{"formula": "aqueous [AsO4]³⁻", "case": "tetrahedral, singlet", "xc": "B3LYP-D4/C-PCM with 12 explicit outer waters", "As–oxo bond length (avg.) [Å]": 1.710, "average number of hydrogen bonds donated to outer-sphere water molecules": 0.0, "average number of solute–outer water hydrogen bonds with the solute as acceptor": 10.7}